rev-vdW-DF2 gives the band of the C-O stretch of O bonded to C and Hf (mixed with the rock of CH3 bonded to C; the higher in wavenumber of 2 such; one mode per cell) at the reacting site after the step O-HfCl3* + iPrOH → O-HfCl2(OiPr)* + HCl (earlier: HfCl4 binds at O-H and loses Cl as HCl) on (101) surface of α-cristobalite SiO<sub>2</sub> with 4.9 Q³ silanols/nm² (cell area 1.6 nm²) (remark: not checked against measurements; the product may have lower forms) an IR intensity per cell from the dynamic dipole normal to the surface of 9.9 km/mol.